W3MoS7Se (P3m1, trigonal), neutral Se interstitial, 48-atom supercell, elemental reference states; r2SCAN+D3(BJ)-ATM (remark: doubtful: it includes the strain energy of another functional's geometry); energy of formation: 3.41 eV
PtCuAl3 (P3m1, trigonal), neutral Al-on-Cu antisite defect, 30-atom supercell, elemental reference states; GGA-PBEsol; energy of formation: 1.39 eV
RuNiGe4 (R-3m), neutral Ni vacancy, 24-atom cell, from the pure elements; GGA-PBEsol; energy of formation: 1.24 eV
CsBC7 (Amm2, orthorhombic), neutral B vacancy, 36-atom supercell, elemental reference states; PW91 (remark: doubtful: it includes the strain energy of another functional's geometry); energy of formation: 6.53 eV
ZrTiInN (P-6m2, hexagonal), neutral In vacancy (next to 6 In and 6 Ti), 32-atom supercell, elemental reference states; r2SCAN+D3(BJ); energy of formation: 2.64 eV
W3MoSe4Te4 (Pm, monoclinic), neutral W-on-Te antisite defect (site 4 of 4), 24-atom supercell, elemental reference states; MACE-MPA-0 (machine-learned potential) (remark: doubtful: it includes the strain energy of another functional's geometry); energy of formation: 3.68 eV
ordered Hf0.75Zr0.25O2 (P-4m2, tetragonal), neutral Hf vacancy (site 2 of 2), 48-atom supercell, elemental reference states; GGA-PBEsol; energy of formation: 16.61 eV
SiGe (P1), neutral Ge-on-Si antisite (site 1 of 5), 30-atom cell, Ge-rich; LAK (remark: doubtful: it includes the strain energy of another functional's geometry); energy of formation: 0.20 eV
Sc2InAlO6 (R3, rhombohedral), neutral O vacancy (site 1 of 2), 40-atom supercell, elemental reference states; DFT-LDA (remark: doubtful: it includes the strain energy of another functional's geometry); energy of formation: 6.20 eV
ordered ZnS0.5Se0.5 (P3m1, trigonal), neutral S vacancy (site 1 of 3), 48-atom supercell, elemental reference states; r2SCAN+rVV10; energy of formation: 4.14 eV
Nb4C2PS (P-6m2, hexagonal), neutral S vacancy, +2.4% biaxial (0001) strain, 32-atom supercell, elemental reference states; PET-MAD-S 1.6 (machine-learned potential); energy of formation: 3.05 eV
ZrPtGe2 (Pmn21), neutral Pt vacancy, 32-atom cell, from the pure elements; GGA-PBEsol; energy of formation: 1.70 eV
GeSi2N4 (P2_1/m, monoclinic), neutral Si-on-Ge antisite defect, 28-atom supercell, elemental reference states; GGA-PBE; energy of formation: -2.44 eV
TiTaMo4 (Amm2, orthorhombic), neutral Mo-on-Ta antisite defect, 36-atom supercell, elemental reference states; PET-MAD-S 1.6 (machine-learned potential); energy of formation: 0.14 eV
Pb3HgSeTe3 (Amm2, orthorhombic), neutral Te vacancy (next to 2 Hg and 4 Pb), 32-atom supercell, elemental reference states; r²SCAN; energy of formation: 1.68 eV
Rh2O3(II)-type Al2O3, neutral interstitial Li, supercell of 40 atoms, under oxygen-rich conditions; SevenNet-0 (machine-learned potential); energy of formation: 3.01 eV
Li2MgSi (P-43m, cubic), neutral Mg vacancy (next to 8 Li, 2 Mg and 4 Si), 32-atom supercell, elemental reference states; GGA-PBEsol; energy of formation: 0.52 eV
ZrSeTe (P3m1, trigonal), neutral Se interstitial, 27-atom supercell, elemental reference states; PBE+D3(BJ); energy of formation: 1.66 eV
GaP (R-3m), neutral Ga-on-P antisite, 28-atom cell, Ga-rich; RPBE (remark: doubtful: it includes the strain energy of another functional's geometry); energy of formation: 1.36 eV
Ta4Co2N (Fd-3m, cubic), neutral interstitial C, 28-atom supercell, elemental reference states; r²SCAN (remark: doubtful: it includes the strain energy of another functional's geometry); energy of formation: 0.37 eV
ordered Ga0.5Al1.5O3 (R3, rhombohedral), neutral O vacancy (site 1 of 2), 40-atom supercell, elemental reference states; GGA-PBEsol; energy of formation: 6.68 eV
ordered Sn0.1875Si0.1875Ge0.625 (Imm2, orthorhombic), neutral Ge-on-Sn antisite defect (next to 2 Ge and 2 Si), 32-atom supercell, elemental reference states; optB88-vdW (remark: doubtful: it includes the strain energy of another functional's geometry); energy of formation: -0.12 eV
ZnHgSeTe (R3m, rhombohedral), neutral Hg vacancy, 28-atom supercell, elemental reference states; GGA-PBE (remark: doubtful); energy of formation: 0.77 eV
Cu2GaAlSe4 (I-4), neutral Al vacancy, 40-atom cell, from the pure elements; DFT-LDA; energy of formation: 3.16 eV